Calculated properties

BeAl2SiN4 (space group I-42m), (110) surface, ending in Al2N2 over BeSiN2, from the bulk band edges by DFT-r2SCAN → E_vac − E_VBM 6.02 eV
Ca4O9P2(1 0 0) slab (space group P21), top layer Ca, then CaO, 2 O and O, from the bulk band edges by DFT-r2SCAN → E_vac − E_VBM 5.05 eV